DFT results

Within PBEsol, a neutral Fe vacancy (site 3 of 6) in VFe14Ir (Cmmm) (32-atom cell, from the pure elements) (remark: doubtful) is found to have a formation energy E_f of 1.85 eV.
Within r2SCAN+SOC, a neutral vanadium antisite on the gallium site (site 2 of 2) in SnGa₃V₁₂ (Pmmm, orthorhombic) (32-atom cell, from the pure elements) is found to have a formation energy E_f of 0.51 eV.
Within PBEsol, a neutral lithium antisite on the cadmium site (LiCd) (next to 6 Li, 3 P and 1 Sb) in ordered LiCdP₀.₅Sb₀.₅ (R3m, rhombohedral) (24-atom cell, from the pure elements) is found to have a formation energy E_f of -0.65 eV.
Within r2SCAN, a neutral C interstitial in MgIn2Bi (P4/mmm) (32-atom cell, from the pure elements) (remark: doubtful) is found to have a formation energy E_f of 3.03 eV.
A neutral phosphorus antisite on the arsenic site (PAs) in Al₆NP₄As (Pm, monoclinic) (48-atom cell, from the pure elements) was studied in HSE06 (remark: doubtful: it includes the strain energy of another functional's geometry), where its formation energy E_f equals -0.41 eV.
A neutral interstitial hydrogen atom (Hᵢ) in Ni₁₄FeSi (P4/mmm, tetragonal) (32-atom cell, from the pure elements) was studied in r2SCAN, where its formation energy E_f equals 0.12 eV.
Within PBEsol, a neutral gallium vacancy defect (VGa) (site 1 of 2) in ordered In₀.₅Ga₀.₂₅Al₀.₂₅P (Pm, monoclinic) (32-atom cell, from the pure elements) is found to have a formation energy E_f of 4.06 eV.
A neutral iron antisite on the iridium site (FeIr) (site 3 of 7) in Ir₁₃Fe₃ (Amm2, orthorhombic) (32-atom cell, Ir-rich) was studied in PET-OMat-S (machine-learned potential), where its formation energy E_f equals 0.07 eV.
A neutral Se vacancy (4-fold site) in SnZnSe2 (Pmmn) (32-atom cell, from the pure elements) was studied in MACE-MPA-0 (machine-learned potential), where its formation energy E_f equals 2.50 eV.
A neutral barium vacancy defect (VBa) in ordered Ba₀.₅Sr₀.₅Mg₂ (F4̄3m, cubic) (24-atom cell, from the pure elements) was studied in PBEsol (remark: doubtful), where its formation energy E_f equals 1.85 eV.
A neutral aluminum vacancy defect (VAl) (site 1 of 3) in Al₆PAs₅ (P4̄m2, tetragonal) (48-atom cell, from the pure elements) was studied in HSE06 (remark: doubtful: it includes the strain energy of another functional's geometry), where its formation energy E_f equals 5.44 eV.
A neutral fluorine vacancy defect (VF) (4-fold site) in LuFr₃F₆ (I4/m, tetragonal) (30-atom cell, from the pure elements) was studied in r2SCAN+D3(BJ) (remark: doubtful: it includes the strain energy of another functional's geometry), where its formation energy E_f equals 6.54 eV.
Within PBEsol+D3(BJ), a neutral arsenic vacancy defect (VAs) (next to 4 Ga) in Ga₂InAsSb₂ (Pm, monoclinic) (24-atom cell, from the pure elements) (remark: doubtful: it includes the strain energy of another functional's geometry) is found to have a formation energy E_f of 2.86 eV.
A neutral antimony vacancy defect (VSb) (3-fold site) in Sb₃Se₂ (R3̄m, rhombohedral) (35-atom cell, Sb-rich) was studied in HSE06+D3(BJ) (remark: doubtful: it includes the strain energy of another functional's geometry), where its formation energy E_f equals 0.74 eV.
A neutral iron vacancy defect (VFe) in NiFeHf₆ (C2/m, monoclinic) (32-atom cell, from the pure elements) was studied in PBEsol, where its formation energy E_f equals 1.16 eV.
A neutral tin antisite on the cobalt site (SnCo) (10-fold site) in SnCoHf (P6̄2c, hexagonal) (36-atom cell, from the pure elements) was studied in HSE06 (remark: doubtful: it includes the strain energy of another functional's geometry), where its formation energy E_f equals 1.35 eV.
Within MACE-MPA-0 (machine-learned potential), a neutral molybdenum antisite on the nickel site (MoNi) in CuNiMo (P6̄m2, hexagonal) (36-atom cell, from the pure elements) is found to have a formation energy E_f of 1.10 eV.
A neutral oxygen vacancy defect (VO) (site 2 of 3) in FeScLa₂O₆ (P1̄, triclinic) (30-atom cell, from the pure elements) was studied in PBEsol (remark: not the ground state), where its formation energy E_f equals 4.42 eV.
Within MACE-MPA-0 (machine-learned potential), a neutral niobium vacancy defect (VNb) in Mo₅W₂Nb (I4/mmm, tetragonal) (32-atom cell, from the pure elements) is found to have a formation energy E_f of 3.84 eV.
A neutral Se vacancy (site 2 of 2) in Sn4S3Se2Te3 (P3m1) (36-atom cell, from the pure elements) was studied in HSE06+D3(BJ) (remark: doubtful: it includes the strain energy of another functional's geometry), where its formation energy E_f equals 1.00 eV.
A neutral aluminum vacancy defect (VAl) (next to 6 Al, 4 Co and 4 Ru) in Al₆NiCo₃Ru₂ (Pmmm, orthorhombic) (24-atom cell, from the pure elements) was studied in r2SCAN, where its formation energy E_f equals 4.41 eV.
Within MACE-MPA-0 (machine-learned potential), a neutral Na vacancy in NaCaIrH6 (F-43m) (72-atom cell, from the pure elements) is found to have a formation energy E_f of 1.85 eV.
A neutral N vacancy (site 1 of 6) in ScAlN2 (Cm) (36-atom cell, from the pure elements) was studied in SCAN (remark: doubtful: it includes the strain energy of another functional's geometry), where its formation energy E_f equals 4.52 eV.
A neutral tin vacancy defect (VSn) (site 2 of 7) in ordered Sn₀.₄₃₇₅Ge₀.₅₆₂₅ (P3m1, trigonal) (48-atom cell, Ge-rich) was studied in PBEsol (remark: doubtful), where its formation energy E_f equals 2.17 eV.